{"formula": "amorphous In-Ga-Zn oxide (In:Ga:Zn = 2:1:1)", "case": "O atom (bonded to 2 In and 1 Zn; 3.65 Å from the defect) at an O vacancy holding one H (charge -1; as H on metal; the missing O was bonded to 3 In and 1 Zn; nearest metals Zn at 1.7 Å, In at 1.9 Å, In at 2.0 Å, In at 2.4 Å and Ga at 3.7 Å)", "xc": "r²SCAN", "remark": "such values missed their lab check; a learned potential made the glass; it may ionize in a larger cell; metals trap two of the electrons, and in HSE06 such forms are almost never as stable as charge +1", "¹⁷O NMR quadrupolar coupling parameter C_Q [MHz]": 4.66, "EFG asymmetry parameter η": 0.29}
{"formula": "amorphous In-Ga-Zn oxide (In:Ga:Zn = 2:3:1)", "case": "O atom (bonded to 1 In and 2 Ga; 3.52 Å from the defect) at interstitial H (charge +1; as a hydroxyl; nearest metals Ga at 2.3 Å, Zn at 2.5 Å, In at 2.6 Å, Ga at 3.0 Å and In at 3.2 Å)", "xc": "r²SCAN", "remark": "such values missed their lab check; a learned potential made the glass", "¹⁷O NMR quadrupolar coupling parameter C_Q [MHz]": 5.06, "EFG asymmetry parameter η": 0.26}
{"formula": "amorphous InZnO_x (In/Zn = 2/1)", "case": "O atom (bonded to 2 In and 2 Zn; 3.45 Å from the defect) at an O vacancy (charge +2; the missing O was bonded to 1 In and 3 Zn; nearest metals Zn at 1.9 Å, Zn at 2.3 Å, Zn at 2.4 Å, In at 2.5 Å and In at 3.3 Å)", "xc": "HSE06 on r2SCAN geometries", "remark": "such values missed their lab check; a learned potential made the glass", "¹⁷O NMR quadrupolar coupling parameter C_Q [MHz]": 2.24}
{"formula": "amorphous GaZnO_x (Ga/Zn = 1/5)", "case": "O atom (bonded to 1 Ga and 3 Zn at 1.83 to 2.07 Å), sample 3, generated by quenching, no defect introduced", "xc": "LAK on r2SCAN geometries", "remark": "such values missed their lab check; a learned potential made the glass", "¹⁷O NMR quadrupolar coupling parameter C_Q [MHz]": -2.68}
{"formula": "InGaZnO4 in the amorphous phase", "case": "O atom (bonded to 2 In, 1 Ga and 1 Zn; 3.11 Å from the defect) at an O vacancy with one H 2.3 Å away (charge -1; as H on metal; the missing O was bonded to 3 In and 1 Ga; the metals nearest to the vacant site are In at 1.9 Å, In at 1.9 Å, Ga at 2.1 Å, In at 2.6 Å and Ga at 3.6 Å)", "xc": "HSE06 on r2SCAN geometries", "remark": "such values missed their lab check; a learned potential made the glass; it may ionize in a larger cell; metals trap two of the electrons, and in HSE06 such forms are almost never as stable as charge +1; the sign means little, as η is near 1", "¹⁷O NMR quadrupolar coupling parameter C_Q [MHz]": -1.04}
{"formula": "amorphous 3:2:1 indium-gallium-zinc oxide", "case": "O atom (bonded to 1 In, 1 Ga and 2 Zn; to 1 Ga and 3 Zn without the defect; 2.42 Å from the defect) at an O vacancy with one H 3.5 Å away (charge -1; as H on metal; the missing O was bonded to 1 Ga and 3 Zn; the metals nearest to the vacant site are Zn at 1.5 Å, Ga at 1.7 Å, Zn at 2.0 Å, In at 3.3 Å and Ga at 3.5 Å)", "xc": "r²SCAN", "remark": "such values missed their lab check; a learned potential made the glass; metals trap two of the electrons, and in HSE06 such forms are almost never as stable as charge +1", "¹⁷O NMR quadrupolar coupling parameter C_Q [MHz]": 2.37, "EFG asymmetry parameter η": 0.52}
{"formula": "amorphous InZnO_x (In/Zn = 5/1)", "case": "O atom (bonded to 3 In at 2.08 to 2.12 Å), sample 6, generated by quenching, no defect introduced", "xc": "r2SCAN with semicore states", "remark": "such values missed their lab check; a learned potential made the glass", "¹⁷O NMR quadrupolar coupling parameter C_Q [MHz]": 4.06}
{"formula": "amorphous In-Ga-Zn oxide (In:Ga:Zn = 2:1:3)", "case": "O atom (neighbours Ga at 1.85 Å (which has 4 O), Zn at 2.06 Å (3 O), In at 2.12 Å (5 O), Zn at 2.16 Å (4 O); 2.47 Å from the defect) at an O vacancy (charge 0; the missing O was bonded to 1 Ga and 2 Zn; nearest metals Ga at 1.4 Å, Zn at 1.5 Å, Zn at 2.1 Å, Zn at 3.1 Å and In at 3.5 Å)", "xc": "HSE06 on r2SCAN geometries", "remark": "such values missed their lab check; a learned potential made the glass", "¹⁷O NMR quadrupolar coupling parameter C_Q [MHz]": 3.78, "EFG asymmetry parameter η": 0.45}